Computed values

Crystal	Symmetry	Functional	Shear modulus of elasticity [GPa]	Young's modulus [GPa]
Au3 K3 Pb1 Po1	R3m	r2SCAN+rVV10	11	29